First-principles data

formula	case	functional	theoretical band gap [eV]	measured
fcc aluminium(110) slab	14.2 Å film	vdW-DF-cx	0.00	bulk Al (Fm-3m): band gap = 0 eV (a metal, no gap)